reaction Mo((CH3)3CN)2(N(CH3)2)2(g) + 24 N2O(g) → Mo(s) + 12 CO2(g) + 15 H2(g) + 26 N2(g) by r2SCAN+rVV10//rev-vdW-DF2 (remark: this method missed its lab check, putting depositions too far uphill) -> reaction energy from total electronic energies -49.66 eV, Gibbs free energy of reaction at 200 °C and 1 bar partial pressure of each gas -71.77 eV, Gibbs free energy of reaction at 300 °C and 1 bar partial pressure of each gas -75.53 eV, Gibbs free energy of reaction at 400 °C and 1 bar partial pressure of each gas -79.37 eV
reaction Ir(CH2CHCHCH2)Cp(g) + 47/4 O2(g) → Ir(s) + 9 CO2(g) + 11/2 H2O(g) by rev-vdW-DF2 (remark: this method missed its lab check, putting depositions too far uphill) -> reaction energy from total electronic energies -50.55 eV, Gibbs free energy of reaction at 200 °C and 1 bar partial pressure of each gas -51.13 eV, Gibbs free energy of reaction at 300 °C and 1 bar partial pressure of each gas -51.33 eV, Gibbs free energy of reaction at 400 °C and 1 bar partial pressure of each gas -51.53 eV
the reaction Rh(C2H4)2Cp(g) + 9 NH3(g) → Rh(s) + 9 HCN(g) + 31/2 H2(g) by RPBE//rev-vdW-DF2 (remark: this method missed its lab check, putting depositions too far uphill) -> reaction energy from total electronic energies 17.45 eV, Gibbs free energy of reaction at 200 °C and 1 bar partial pressure of each gas 4.81 eV, Gibbs free energy of reaction at 300 °C and 1 bar partial pressure of each gas 2.90 eV, Gibbs free energy of reaction at 400 °C and 1 bar partial pressure of each gas 0.96 eV
the reaction Ru(acac)3(g) + 3/4 (CH3)3CNH2(g) → Ru(s) + 57/8 C2H4(g) + 3 CO2(g) + 3/4 HCN(g), acac: acetylacetonate by RPBE//rev-vdW-DF2 (remark: this method missed its lab check, putting depositions too far uphill) -> reaction energy from total electronic energies 3.28 eV, Gibbs free energy of reaction at 200 °C and 1 bar partial pressure of each gas -4.25 eV, Gibbs free energy of reaction at 300 °C and 1 bar partial pressure of each gas -5.66 eV, Gibbs free energy of reaction at 400 °C and 1 bar partial pressure of each gas -7.05 eV